According to MACE-MPA-0 (machine-learned potential), B27 TiSi (biaxially strained by +2% in the (100) plane) has a volume of 15 Å³ per atom.
At the PBE level, scrutinyite-type SnO₂ shows an energy relative to the Pa-3 structure of -82.61 meV/atom.
According to mBJ, MgZnSc₄O₈ (F4̄3m) (fixed MgZnIn₄O₈ cell) has a mean electron mass of 1.29 electron masses.
At the PET-OMat-S (machine-learned potential) level, CdZn₃SO₃ (Pm) (biaxially strained by +0.75% in the (001) plane) shows a lowest optical phonon at the zone centre (negative if imaginary) of 40.09 cm⁻¹.
According to SevenNet-0 (machine-learned potential), InGaPSb (Pmm2) has a lowest optical phonon at the zone centre (negative if imaginary) of 63.21 cm⁻¹.
At the r²SCAN level, Li₄MnCo₃O₈ (R3̄m) (remark: doubtful) shows a density of states within about 0.4 eV of the Fermi level of 0.314 states/eV per atom.
According to PBE, BaZrS2 (R-3m) (+1.5% uniaxial strain along [1-100]) has a mean transverse strain of -0.494 %.
According to HSE06, KCrO₂ (C2/m) has a largest spin moment on one atom of 2.521 μB.